First-principles data

Q: What does r2SCAN ΔSCF give for a Zn atom (neighbours O at 2.01, 2.02, 2.04 and 2.07 Å; H at 1.69 Å; nearest metal Ga at 2.76 Å; 1.69 Å from the defect) at interstitial H (charge -1; as H on metal; nearest metals Zn at 1.7 Å, Ga at 1.7 Å, Zn at 2.5 Å, Zn at 2.9 Å and Zn at 3.1 Å) in amorphous phase of In-Ga-Zn-O with 1:3:6 cation stoichiometry (remark: not checked against measurements; a learned potential made the glass; usually not the lowest form at this charge; without the cell's charged background, about 0.2 eV higher per unit of positive charge)?
A: The E_B(Zn 2p) − ⟨E_B(Zn 2p, defect-free film)⟩ is -0.28 eV.

Task: estimate the r2SCAN ΔSCF result for a Zn atom (with a share of the trapped electrons; neighbours O at 1.94, 2.08 and 2.11 Å; nearest metal Zn at 2.45 Å; 2.38 Å from the defect) at interstitial H (charge -1; as a hydroxyl; nearest metals Zn at 2.4 Å, Zn at 2.4 Å, Zn at 2.7 Å, Zn at 2.8 Å and Zn at 2.9 Å) in amorphous indium zinc oxide with an atomic In:Zn ratio of 1:3 (remark: not checked against measurements; a learned potential made the glass; it may ionize in a larger cell; metals trap two of the electrons, and in HSE06 such forms are almost never as stable as charge +1; includes a lasting rearrangement of the glass; without the cell's charged background, about 0.2 eV higher per unit of positive charge).
Answer: E_B(Zn 2p) − ⟨E_B(Zn 2p, defect-free film)⟩ -0.13 eV

Task: estimate the HSE06 ΔSCF on r2SCAN geometries result for a Zn atom (neighbours O at 1.96, 2.07, 2.14 and 2.16 Å; H at 1.82 Å; nearest metal Zn at 2.96 Å; 1.82 Å from the defect) at two interstitial H from a split H2 (charge 0; as one H on metal and a hydroxyl; the metals nearest to either H are Zn at 1.8 Å, In at 2.0 Å, Zn at 2.5 Å, In at 2.6 Å and In at 2.6 Å) in amorphous In-Zn oxide (In:Zn = 2:1) (remark: not checked against measurements; a learned potential made the glass).
Answer: E_B(Zn 2p) − ⟨E_B(Zn 2p, defect-free film)⟩ 0.10 eV